First-principles data

Calculations on a neutral C interstitial in SrMoNiP2 (I-4m2) (25-atom cell) with DFT (PBEsol) yield a density of states within about 0.4 eV of the Fermi level of 0.469 states/eV per atom.
With DFT (PBEsol), we obtain for the (010) facet of Ti6MoCo5 (Cmmm, No. 65) (6.3 Å thick layer) a work function of 4.32 eV.
With HSE06 hybrid DFT, we obtain for zirconium on the tantalum site (site 1 of 4) in Ta5Mo3 (I4mm, No. 107) (on 1 of 20 sublattice sites) a density of states within about 0.4 eV of the Fermi level of 0.765 states/eV per atom.
With r2SCAN+D3(BJ), we obtain for zinc on the germanium site in Sr3Ga2GeSi (C2, No. 5) (on 1 of 5 sublattice sites) (remark: doubtful: it includes the strain energy of another functional's geometry) a substitution energy of 1.44 eV.